When an O atom (bonded to 1 In, 1 Ga and 2 Zn; 3.63 Å from the defect) at an O vacancy (charge 0; the missing O was bonded to 2 In and 1 Ga; nearest metals Ga at 1.1 Å, In at 2.0 Å, In at 3.0 Å, Zn at 3.2 Å and In at 3.6 Å) in InGaZnO4 quenched into the amorphous state at 270 K ps⁻¹ is calculated with r2SCAN (remark: such values missed their lab check; a learned potential made the glass; includes a lasting rearrangement of the glass; the sign means little, as η is near 1), the ¹⁷O quadrupolar coupling constant C_Q is 2.85 MHz and the asymmetry parameter η of the electric field gradient tensor is 0.92.